First-principles data

ordered Hf₀.₅Zr₀.₅O₂ in Pc, V_O-Si_Hf, polar orthorhombic phase, Hf and Zr in alternate (001) planes, charge -2, on the O site with 2 Hf at 2.04 to 2.13 Å and 1 Zr at 2.17 Å / r2SCAN meta-GGA / net atomic charge from Bader analysis for one O atom 3.1 Å from the center of the defect -1.30 e / net atomic charge from Bader analysis for one Zr atom 3.2 Å from the center of the defect 2.42 e / O Bader charge averaged over 3 atoms located 3.2 Å from the center of the defect -1.34 e / Bader charge on a single O atom at 3.3 Å from the defect centre, the lower of 2 distinct values there -1.37 e / net Bader charge of one oxygen atom located 3.3 Å from the center of the defect, for the higher-valued of 2 kinds of site there -1.28 e / net atomic charge from Bader analysis for one O atom 3.6 Å from the center of the defect -1.34 e
amorphous SiO2 with 4.1 OH per nm², surface O atom (bonded to Si, and to Al of the adsorbate; 0.1 Å below the adsorbate-free surface's top heavy atom) beside reacted AlEt3 (split into C4H10Al (on O) and C2H5 (on Si)), coverage 0.69 per nm² / r2SCAN on r2SCAN+rVV10 geometries (remark: one small patch, and a learned potential made the glass; the surface is metastable, as it has a lower form; other products may be lower) / ground-state Bader charge of O -1.63 e / net Bader charge of the core-ionized oxygen atom, core-hole charge included -0.90 e
amorphous Al₂O₃ with 7.2 OH groups/nm², O atom (bonded to C, and to Al of the surface) of intact adsorbed acetone, coverage 0.90 per nm² / r2SCAN on r2SCAN+rVV10 geometries (remark: one small patch, and a learned potential made the glass; the surface is metastable, as it has a lower form) / ground-state Bader charge of O -1.27 e
m-hafnium(IV) oxide, Sn_Hf-F_O, charge +1, on the O site with 3 Hf at 2.04 to 2.14 Å / r2SCAN meta-GGA / net atomic charge from Bader analysis for one O atom 4.1 Å from the center of the defect -1.34 e / net atomic charge from Bader analysis for one O atom 4.8 Å from the center of the defect -1.34 e
Si(100)-(2×1), with one OH and one H on each dimer, and every OH on the same side of the row, O atom (in C5H2F6O2; bonded to C, and to Si of the surface; accepting an H bond from O) of reacted hexafluoroacetylacetone (enol) (inserted into a surface Si-Si bond), coverage 0.85 per nm² / r2SCAN on r2SCAN+rVV10 geometries (remark: other products may be lower) / ground-state Bader charge of O -1.39 e / net Bader charge of the core-ionized oxygen atom, core-hole charge included -0.82 e / increase in the adsorbate's Bader electron population with the core hole (an overestimate of the charge transfer) 0.28
c-diindium trioxide, N_O-Al_In, charge +1, on the In site with 6 O at 2.13 to 2.23 Å, atom: O with 1 N at 1.60 Å, 1 Al at 2.01 Å and 2 In at 2.38 to 2.40 Å, 1.6 Å from the defect / r2SCAN meta-GGA / ground-state Bader charge of O -1.00 e / defect-induced change in the Bader charge on oxygen 0.29 e
indium gallium zinc oxide in P2/m, V_O-Al_Ga, Ga and Zn ordered in rows, charge +2, on the O site with 1 Ga at 1.94 Å and 3 In at 2.21 to 2.23 Å / r2SCAN meta-GGA / O Bader charge averaged over 2 atoms located 3.7 Å from the center of the defect -1.26 e / net atomic charge from Bader analysis for one O atom 3.8 Å from the center of the defect -1.28 e / Zn Bader charge averaged over 2 atoms located 4.0 Å from the center of the defect 1.31 e / net atomic charge from Bader analysis for one Ga atom 4.0 Å from the center of the defect 1.89 e
bare (010) surface of NiSi (space group Pnma, b < a and b < c), O atom (in C3H5O; bonded to C, and to Si of the surface; accepting an H bond from O) of reacted EtCOOH (split into C3H5O (on Ni and Si) and OH (on Si)), coverage 0.89 per nm² / r2SCAN on r2SCAN+rVV10 geometries (remark: the thin slab distorts; the surface is metastable, as it has a lower form; other products may be lower) / ground-state Bader charge of O -1.38 e / net Bader charge of the core-ionized oxygen atom, core-hole charge included -0.85 e / increase in the adsorbate's Bader electron population with the core hole (an overestimate of the charge transfer) 0.67